Calculated properties

At the DFT (r2SCAN) level, Ag2BaGeSSe3 (space group No. 1) (+2% [100] uniaxial strain, lateral dimensions fixed) shows a lowest ω_opt(Γ) (< 0 if imaginary) of 34.74 cm-1.

According to DFT (PBEsol), GaSc2N3 (space group No. 10) has an elastic Debye temperature θ_D of 773.2 K.

At the DFT-LDA level, Al4Ga3Ca (space group No. 123) shows a volume of 19.0 Å³/atom.

At the DFT (r2SCAN) level, Al4In2AsSb5 (space group No. 156) shows a calculated VBM–CBM gap of 0.19 eV.

At the DFT (r2SCAN) level, rutile HfO2 (space group P42/mnm) (remark: without LO-TO splitting) shows a maximum zone-center phonon frequency (no LO-TO splitting) of 813 cm-1. Measurements on HfO2 (monoclinic, P21/c) find a highest zone-centre phonon of 774 cm⁻¹ (highest Raman-active mode, Raman spectroscopy).

According to r²SCANh, ordered AgIn0.5Al0.5O2 (space group No. 164) has a calculated VBM–CBM gap of 1.89 eV.

According to r²SCAN+D3(BJ)-ATM, Zn3Cd2MgTe6 (space group No. 156) (remark: doubtful: it includes the strain energy of another functional's geometry) has a formation energy per atom of -0.60 eV per atom.

At the hybrid DFT (HSE06) level, ZnMo4C2P (space group No. 187) shows an average DOS within approximately ±0.2 eV of the Fermi level of 0.340 states/eV per atom.

At the PET-MAD-S 1.6+D3(BJ) (machine-learned potential) level, KRbCsP (space group No. 216) shows a formation energy per atom of -0.33 eV per atom.

At the DFT (PBEsol) level, NbMo7 (space group Im-3m) shows an intrinsic resistivity at 300 K of 4.8 micro-ohm cm.

According to DFT (PBEsol), Mg5CaSe6 (space group No. 8) has a compression modulus of 45 GPa.

According to DFT (PBEsol), SnCu2Ti (space group No. 123) has a volume of 15.0 Å³/atom.

At the PBEsol on HSE06 bands + SOC level, ordered Si0.5Ge0.5 (space group No. 51) (at 3 gigapascals) (remark: doubtful) shows an electron mobility (directional average, 300 K) of 710.2 cm2/V·s and a μ_p at room temperature (isotropic average) of 2837 cm2/V·s.

At the DFT-LDA level, ScSb3SeTe5 (space group No. 6) shows a volume of 29.8 Å³/atom.

At the r²SCAN+D3(BJ) level, ordered Hf0.8Ti0.2S1.2Se0.8 (space group No. 156) (-0.5% axial strain in the [1-100] direction) shows a calculated VBM–CBM gap of 0.43 eV.

According to hybrid DFT (HSE06), Au2Pd3Sr (space group No. 191) has an average DOS within approximately ±0.2 eV of the Fermi level of 0.283 states/eV per atom.

At the PET-OMat-S (machine-learned potential) level, NiAu2In (space group P4/mmm) shows a second-order elastic constant C44 of 39.37 GPa, a VRH Poisson's ratio of 0.395, a longitudinal sound velocity v_l (polycrystalline) of 3.433 km/s, a S-wave velocity of the polycrystalline material of 1.429 km/s and an elastic Debye temperature θ_D of 187.6 K.

At the DFT (r2SCAN) level, Ag2RhTi (space group No. 139) (at 4.5 gigapascals) shows a lowest ω_opt(Γ) (< 0 if imaginary) of 74.57 cm-1.

According to PET-OMat-S (machine-learned potential), MgSr2S3 (space group No. 164) has a formation energy per atom of -1.85 eV per atom.

According to DFT (PBEsol), TiCd2Se2S2 (space group No. 42) has a formation energy per atom of -0.74 eV per atom.

At the r²SCAN-L level, Hf3TeSe8 (space group No. 166) shows a hole eff. mass (directional harmonic avg.) of 0.710 m0.

At the PET-OMat-S (machine-learned potential) level, Co4Mn3Ge2 (space group No. 164) shows a lowest ω_opt(Γ) (< 0 if imaginary) of 115.5 cm-1.

According to MS1, α-SnS (space group No. 62) (under biaxial strain of -2.25% in the (001) plane, other dimensions fixed) (remark: doubtful: the cell may not be fully relaxed) has a strain energy of 5.665 meV atom⁻¹ and a direction-averaged in-plane stress σ_ip (positive for tension) of -1.737 GPa.

According to hybrid DFT (HSE06), RuIrW2 (space group No. 65) has an average DOS within approximately ±0.2 eV of the Fermi level of 0.533 states/eV per atom and an average band velocity magnitude at E_F of 7.707 10⁵ m/s.